| Compound | Symmetry | System | Method | Remark | Result |
|---|---|---|---|---|---|
| AlInScBP4 | Cm, no. 8 | - | r²SCAN | - | bulk modulus 72 GPa |
| BiSbSe3 | R3m, no. 160 | ultrathin sheet, 3-layer-thick film | PBE+D3(BJ) | - | cleavage energy 0.42 J/m2 |
| scacchite (MnCl2) | R-3m, no. 166 | ultrathin sheet, 3-layer-thick film | HSEsol | not the ground state | electron affinity 3.38 eV |
| GaIn2AsSb2 | P3m1, no. 156 | (11-20) surface plane, 9.0-Å-thick slab | LDA | - | electron affinity 4.06 eV |
| ordered GaSe0.75S0.25 | P3m1, no. 156 | Hg substituting for Ga (site 1 of 4), 1 out of 16 | PET-OMat-S+D3(BJ) (machine-learned potential) | - | substitution energy 1.44 eV |
| ordered Ta0.25Nb0.75P | C2, no. 5 | neutral Nb-on-Ta antisite defect, 32-atom simulation cell, with respect to the elemental phases | LDA | doubtful: it includes the strain energy of another functional's geometry | formation energy -0.16 eV |
| Cr3Ir | Pm-3n | Ru substituting for Ir, 25% Ru | r²SCAN | - | density of states within about 0.4 eV of the Fermi level 1.298 states/eV per atom |
| HfSnO4 | P21/m | (010) surface, 6.9 Å film | PBEsol | - | ionization energy 6.83 eV |